Calculated properties

Pb3SeSI2 [Cm] was studied in hybrid DFT (HSE06), where its ΔE_f equals -0.7 eV/atom. Within SCAN, Ag3Sn [Imm2] is found to have a density of electronic states g(E) within roughly 0.2 eV on either side of the Fermi level of 0.271 states/eV per atom and an average band velocity magnitude at E_F of 10.44 10⁵ m/s. Within hybrid DFT (HSE06), IrIn2BiO8 [Cmmm] is found to have a maximum site-projected spin moment of 1.216 μ_B. AlGaP2Te4Se4 [P1] (+1% axial strain in the [100] direction) was studied in HISS, where its electron effective mass m* equals 0.58 m_e. Ti2NbMn3 [P4/mmm] (-2.25% axial strain in the [001] direction) was studied in DFT (r2SCAN), where its V/N equals 13 Å^3/atom. Within AM05, In2Ga2BAs5 [Cm] (-1% axial strain in the [100] direction) is found to have a calculated direct band gap of 0.289 eV. V2CrS4Se2 [P3m1] was studied in rev-vdW-DF2, where its unit-cell parameter a equals 3.169 angstrom, its length of lattice vector c equals 18.70 angstrom, its ρ_calc equals 4.492 g/cc, its average nearest-neighbour interatomic distance equals 2.374 angstrom, its shortest bond length from Se to its first coordination sphere equals 2.416 angstrom and its maximum first-shell bond length around selenium equals 2.418 angstrom. FeCo4Pt [P6/mmm] was studied in LDA+SOC, where its density of electronic states g(E) within roughly 0.2 eV on either side of the Fermi level equals 0.898 states/eV per atom, its maximum site-projected spin moment equals 2.533 μ_B and its highest atom-resolved orbital moment m_L in absolute value equals 0.077 μ_B. Within SevenNet-l3i5 (machine-learned potential), IrCu4 [Immm] is found to have a V/N of 13 Å^3/atom. Within WC, Cd2Pb4Se3S3 [P1] (remark: doubtful) is found to have an electron effective mass m* of 0.22 m_e. Ba3Hg4Ge2 [C2/m] was studied in PET-MAD-S 1.6 (machine-learned potential), where its Hill-averaged shear modulus G_H equals 21.25 GPa, its aggregate Young's modulus Y (VRH) equals 53.27 GPa, its Poisson's ratio (Hill) equals 0.253, its polycrystalline longitudinal sound velocity equals 2.832 km/s, its S-wave velocity of the polycrystalline material equals 1.628 km/s and its Debye temperature (elastic) equals 170.8 K. MnGaAl3 [Imma] (ferromagnetic) was studied in DFT (r2SCAN), where its calculated band gap E_g equals 0.0 eV. Hf5S2Se8 [C2/m] was studied in r²SCAN+rVV10, where its ΔE_f equals -1.6 eV/atom. Within hybrid DFT (HSE06), Ca6Cd2N [Fm-3m] ((111) biaxial strain, ε_∥ = +1%, ε_⊥ = 0) is found to have a density of electronic states g(E) within roughly 0.2 eV on either side of the Fermi level of 0.576 states/eV per atom, a strain energy per atom of 1.369 meV/atom and an avg. in-plane stress (+ = tension) of 0.741 GPa. Within hybrid DFT (HSE06), InGaZnO4 [R3m] (biaxial ε_∥ = -1.5%, (11-20) plane) is found to have a calculated band gap E_g of 3.0 eV. When unstrained InGaZnO4 (phase not stated) is measured, the band gap is 3.4 eV. Within DFT (r2SCAN), K2BaSnI6 [R3] is found to have a V/N of 49 Å^3/atom.